First-principles data

GaSb in F4̄3m, in tension along [211], other stresses relaxed by r2SCAN meta-GGA -> distance between the Ga-Sb neighbours that the load stretches most (at 12.5% tensile strain) 2.860 Å, distance between the Ga-Sb neighbours that the load stretches most (at 15% tensile strain) 2.916 Å, distance between the Ga-Sb neighbours that the load stretches most (at 17.5% tensile strain) 2.982 Å, distance between the Ga-Sb neighbours that the load stretches most (at 19.1% tensile strain) 3.037 Å, distance between the Ga-Sb neighbours that the load stretches most (at 20% tensile strain) 3.073 Å, distance between the Ga-Sb neighbours that the load stretches most (at 21.2% tensile strain) 3.113 Å